DFT results

Calculations on F6Ge2Ti (space group No. 12) with r2SCAN+D4 yield a theoretical energy band gap of 0.00 eV. With HSE06, we obtain for N3O2ScTa2 (space group No. 63) a theoretical energy band gap of 2.54 eV. With HSE06, we obtain for B2Li2O6Ti (space group No. 148) a theoretical energy band gap of 4.90 eV. With r2SCAN, we obtain for CaCs2HfO4 (space group No. 11) a theoretical energy band gap of 4.20 eV.